First-principles data

compound & case & functional & mean distance from Si to 4 N neighbours (for the defect's Si) [Å] & net spin moment [μB] \\
\hline
w-aluminum nitride & Zr–Si complex (ZrAl–SiAl), C1-symmetric defect with net charge +1 & r2SCAN meta-GGA & 1.767 & 1 \\